Computed values

Within MACE-MPA-0 (machine-learned potential), In3AlP2Sb2 [P3m1, #156] is found to have a formation energy of -0.18 eV atom⁻¹. Rb2PdF3Cl [Amm2, #38] was studied in r2SCAN, where its frequency of the lowest Γ-point optical mode (negative values denote imaginary frequencies) equals 69.05 cm⁻¹, its average high-frequency dielectric constant equals 2.430 and its mean long-wavelength refractive index equals 1.559. Within HISS, BaAgGaSn2 [I4mm, #107] is found to have a mean atomic volume of 26.4 Å3/atom. wurtzite-derived ZnSiN2 ((001) biaxial strain, ε = -1%) was studied in r2SCAN+D3(BJ), where its calculated band-gap energy equals 4.11 eV. BeCdO2 [I-42d, #122] (+2% strain along [100], no Poisson relaxation) was studied in HSE06, where its calculated minimum direct energy gap equals 2.914 eV. Ca2SeH2 [I4/mmm] was studied in LDA, where its compression modulus equals 57 GPa. AlB4N5 [I-4m2] was studied in HSE06, where its calculated band-gap energy equals 4.65 eV. Within TM, Cs2Al2Sb2S [C2/m, #12] is found to have a direction-averaged hole mass mh (harmonic mean) of 0.417 m_0. Within PBEsol, SbGaO3 [Pcca, #54] (remark: without LO-TO splitting) is found to have a highest-frequency Γ mode without LO–TO splitting of 757 cm⁻¹. Within SG4, BaAl2S4 [I422] (remark: without LO-TO splitting) is found to have a highest-frequency Γ mode without LO–TO splitting of 506 cm⁻¹. Within rVV10, Ga2PbBr6 [R3, #146] is found to have an elastic tensor component C13 of 6.54 GPa, an elastic tensor component C33 of 22.86 GPa, an elastic tensor component C44 of 5.25 GPa and a ν (Hill average) of 0.300. Within TM, Be3MgSeTe3 [R3m, #160] is found to have a mean atomic volume of 23.1 Å3/atom.